formula; functional; remark; energy difference E(surface bonds broken) − E(lowest intact form) [eV]
Al_5/4H-SiC(0001) with each topmost Si atom capped by one H; r2SCAN+rVV10; "this method missed its lab check; reactions weren't searched for, so a lower one may exist"; -0.49
Mo_5/CH3–Si(111) (one CH3 on each top-layer Si atom); r2SCAN+rVV10; "this method missed its lab check; reactions weren't searched for, so a lower one may exist"; -1.47
adsorbed titanium cluster of 6 atoms on single-layer MoS2; r2SCAN+rVV10; "this method missed its lab check; reactions weren't searched for, so a lower one may exist"; -4.46
Ti_2 cluster adsorbed on the α-cristobalite SiO2(101) surface at a coverage of 4.9 single silanols/nm²; r2SCAN+rVV10; "this method missed its lab check; reactions weren't searched for, so a lower one may exist"; -4.07